Formula & Space group & Theory & Share of Rashba's pattern in the valence edge's spins in HSE06 [%] \\
\hline
TlTeS & P1 & HSE06 with spin-orbit coupling & 46 \\
high-pressure orthorhombic iron tetraphosphide & - & HSE06 with spin-orbit coupling & 0.00 \\